AlSc3O6 (10-11) in R-3, top layer a half-occupied layer of Sc, then O and O, from the bulk band edges; r2SCAN; E_vac − E_VBM 6.0 eV
rhombohedral Pb3P2O8; r2SCAN+rVV10; distance between the nearest phosphorus and oxygen atoms 1.54 Å; distance between the nearest lead and oxygen atoms 2.36 Å
Bi2Si3O9 in P63/m, Pb_Bi; r2SCAN with HSE06 band edges; unpaired electron count at charge +1 0.00; unpaired electron count at charge 0 1; unpaired electron count at charge -1 0.00
monoclinic ZrO2 in P21/c, Mg_Zr-Mg_Zr pair; HSE06; transition level ε(2-/4-) measured from the VBM 1.95 eV; transition level ε(2-/4-) measured down from the CBM 3.26 eV
Nb4Ca5O15 (0001) in P-3m1, top layer Ca, then 3 O, from the bulk band edges; r2SCAN; E_vac − E_VBM 6.3 eV
CoAsS in Pmn21, Se_S, at the chemical potential limit most favorable to the defect; r2SCAN with HSE06 band edges; formation energy at the VBM for charge state 0 0.05 eV
rhombohedral TaLiO3, Ru_i diffusion, q=+2; HSE06; E_mig for 3D diffusion 3.08 eV
orthorhombic VInO4, Mg_In; r2SCAN with HSE06 band edges; transition level ε(0/1-) measured from the VBM 0.91 eV; transition level ε(0/1-) measured down from the CBM 3.80 eV